First-principles data

Compound	System	Theory	Result
protonolysis reaction W(CH<sub>3</sub>)<sub>5</sub>(OH)(g) + H<sub>2</sub>O(g) → W(CH<sub>3</sub>)<sub>4</sub>(OH)<sub>2</sub>(g) + CH<sub>4</sub>(g)	-	ωB97X-D3(BJ)	W-O distance (new bond in the first product) 1.88 Å; W-O Mayer bond order (new bond in the first product) 1.15; Hirshfeld charge on the W in the first product 0.70 e; H-C distance (new bond in the second product) 1.10 Å; H-C Mayer bond order (new bond in the second product) 1.00
1st intermediate of aq. W-O cleavage by H<sub>3</sub>PO<sub>4</sub> (WO<sub>2</sub>(OH)-OWO<sub>2</sub>OH, cluster model for WO<sub>3</sub>)	1 further explicit water, etchant at 1 mol/L, a path on which the metal first binds the new group; at this point: with the bond whole and a new group other than water on the metal	B3LYP-D4/C-PCM	W-O distance (bond to the leaving group) 1.967 Å
second intermediate formed when H<sub>2</sub>O<sub>2</sub>, without breaking its O-O bond, cleaves the W-O bond of WO<sub>2</sub>(OH)-OWO<sub>2</sub>OH (cluster model of WO<sub>3</sub>) in water	3 further explicit waters, etchant at 1 mol/L, a path on which the metal first binds the new group; at this point: with the bond whole and a new group other than water on the metal	B3LYP-D4/C-PCM	W-O distance (bond to the leaving group) 1.866 Å
the second intermediate in the aqueous cleavage of the W-O bond of WO2(OH)-OWO2OH (a cluster model of WO3) by H3PO4	4 further explicit waters, etchant at 1 mol/L, a path on which the metal first binds the new group; at this point: with the bond whole and a new group other than water on the metal	B3LYP-D4/C-PCM	W-O distance (bond to the leaving group) 1.865 Å
the gas-phase protolysis WBr5 + H2O2 → W(OOH)Br4 + HBr	-	ωB97X-D3(BJ)	W-O distance (new bond in the first product) 1.90 Å; W-O Mayer bond order (new bond in the first product) 1.39; Hirshfeld charge on the W in the first product 0.45 e; H-Br distance (new bond in the second product) 1.42 Å; H-Br Mayer bond order (new bond in the second product) 0.99